| Crystal | System | Theory | Remark | Segregation energy from the same sort of site in bulk Al3Sc (negative if bound) (most stable site) [eV] |
|---|---|---|---|---|
| Si substituting for Al at the Σ3 (112)[1-10] symmetric tilt grain boundary in L12 Al3Sc | 0.61 solute atoms per nm² | RPBE | not checked against measurements | -0.58 |